Calculations on cubic barium titanate with r2SCAN+rVV10 yield a shear modulus of 122 GPa and a Young modulus of 301 GPa. Experiment gives BaTiO3 (Pm-3m) a Young's modulus of 120 GPa (cubic, ceramic, above Tc). Experiment gives BaTiO3 (tetragonal, P4mm) a shear modulus of 67 GPa (293 K, polycrystal average from single-crystal data).
Calculations on Gd2O4Sr [Pnma] with r2SCAN yield a crystallographic density Dx of 7.31 g cm⁻³, a decomposition energy (negative if stable) of -1 meV per atom and a crystal binding energy relative to isolated atoms of 6.54 eV/atom.
Calculations on MgN4SiW [R3] (ISPIN = 1) with r2SCAN yield a crystallographic density Dx of 5.21 g cm⁻³ and a crystal binding energy relative to isolated atoms of 5.71 eV/atom.
With r2SCAN, we obtain for COsRe2 [P-6m2] a shear modulus of 272 GPa and a Young modulus of 672 GPa.
Calculations on CaC [C2/c] with r2SCAN yield a crystallographic density Dx of 1.91 g cm⁻³, a crystal binding energy relative to isolated atoms of 5.04 eV/atom and an electronic density of states at the Fermi level N(EF) of 0.214 per eV per atom.
Calculations on tetragonal lithium metaborate with r2SCAN (remark: without LO-TO splitting) yield a top zone-centre optical mode of 969 cm⁻¹.
Calculations on Mg2ZnO3 [Immm] with G0W0 from r2SCAN (with r2SCAN's spin-orbit coupling added) yield a calculated smallest direct gap from G0W0 with spin-orbit coupling of 6.36 eV and a lowest direct bandgap relative to the fundamental bandgap (one-shot GW with spin-orbit interaction) of 0.72 eV.
With PBEsol, we obtain for InNb2Zr2 [P4/nmm] a shear modulus of 30 GPa and a Young modulus of 84 GPa.
Calculations on InZrNCl [P-3m1] with r2SCAN yield a crystallographic density Dx of 4.67 g cm⁻³, a crystal binding energy relative to isolated atoms of 5.04 eV/atom and an electronic density of states at the Fermi level N(EF) of 0.241 per eV per atom.
With HSE06, we obtain for ZnBeMn2Ga4Mo3O16 [P3m1] a V/N of 10.6 Å^3/atom.
With HSE06, we obtain for O9RaSi4 [P321] a magnetic moment per atom of 0.00 μB per atom.
With PBEsol+U, on the structure from r2SCAN+U, of the electrons alone, at long wavelengths, we obtain for MnO4Ti [Cmmm] a n_max − n_min of 0.275 and a refractive index n of 3.073.
Calculations on CrO7TaY2 [Imma] with r2SCAN+U yield a V/N of 12.0 Å^3/atom.
Calculations on the D019 Co3Pt(20-21) surface with r2SCAN yield a work function of 4.84 eV.
Calculations on HgMn5Rb2Te8Tl2 [Pccm] with r2SCAN+rVV10 yield an E_f of -0.65 eV/atom.
Calculations on AlGe8Sb [Pmn21] with HSE06 yield a calculated Eg (direct) of 0.73 eV.
With r2SCAN+rVV10, we obtain for RbSbTe4 [P-1] a magnetic moment per atom of 0.00 μB per atom.
Calculations on As3PSn3 [I213] with r2SCAN+rVV10 yield a shear modulus of 28 GPa and a Young modulus of 69 GPa.
Calculations on BaO5Sn2 [Cmce] with HSE06 yield a calculated Eg of 3.33 eV.
Calculations on Sc5Hf2N7 [C2/m] with r2SCAN yield an E_f of -2.18 eV/atom.
Calculations on Au3PtSn4Y4 [P-43m] with PBEsol yield an incompressibility of 94 GPa.
Calculations on ZrNbO3N [Pca21] with HSE06 yield an E_f of -2.68 eV/atom.
With r2SCAN+rVV10, we obtain for GeK2MgO4 [Pca21] an E_f of -2.25 eV/atom.
With r2SCAN, we obtain for Hg3O6V2 [P-1] a crystallographic density Dx of 7.68 g cm⁻³, a decomposition energy (negative if stable) of 3 meV per atom and a crystal binding energy relative to isolated atoms of 4.24 eV/atom.